- Sn<sub>6</sub>Au<sub>3</sub>Ba<sub>2</sub> in P-62m, hexagonal: r2SCAN cell volume per atom 28 Å3/atom
- Mg<sub>3</sub>K<sub>2</sub>H<sub>8</sub> in C2/m, monoclinic: r2SCAN cell volume per atom 14 Å3/atom
- Ca<sub>6</sub>SbAs<sub>2</sub>I<sub>3</sub> in C2/m, monoclinic: r2SCAN+rVV10 cell volume per atom 32 Å3/atom
- ScAgEuS<sub>3</sub> in C2/m, monoclinic: r2SCAN cell volume per atom 21 Å3/atom
- PdWNb in P4/nmm, tetragonal: r2SCAN cell volume per atom 16 Å3/atom
- Al<sub>4</sub>Co<sub>5</sub>Sc in P4/mmm, tetragonal: r2SCAN cell volume per atom 12 Å3/atom
- In<sub>4</sub>YLa in Imm2, orthorhombic: r2SCAN cell volume per atom 27 Å3/atom
- Al<sub>6</sub>Y<sub>2</sub>Ca in P6/mmm, hexagonal: r2SCAN cell volume per atom 21 Å3/atom
- ZrPu<sub>3</sub>K<sub>4</sub>Te<sub>8</sub> in R-3m, rhombohedral: r2SCAN+rVV10 cell volume per atom 35 Å3/atom
- NdLiP<sub>4</sub>N<sub>8</sub> in Pnma, orthorhombic: r2SCAN cell volume per atom 11 Å3/atom
- RuFeScSi<sub>2</sub> in I-4m2, tetragonal: r2SCAN cell volume per atom 15 Å3/atom
- InTiPt<sub>2</sub> in Pmmn, orthorhombic: r2SCAN cell volume per atom 16 Å3/atom